{"compound": "Al5Nb", "space_group": "No. 182", "method": "DFT-PBEsol", "remark": "without LO-TO splitting", "maximum zone-center phonon frequency (no LO-TO splitting) [cm^-1]": 371}
{"compound": "TiY2CaO6", "space_group": "No. 146", "method": "DFT-r2SCAN", "volume per atom [Å³ per atom]": 13.2}
{"compound": "YCuTl5", "space_group": "P4/mmm", "method": "DFT-r2SCAN", "remark": "without LO-TO splitting", "maximum zone-center phonon frequency (no LO-TO splitting) [cm^-1]": 129}
{"compound": "Au2Rb2SeS", "space_group": "No. 38", "method": "r2SCAN50", "remark": "doubtful: it includes the strain energy of another functional's geometry", "energy of mixing ΔE_mix (reference states: RbAuS and RbAuSe, both in space group Cmcm) [meV per atom]": 2.181}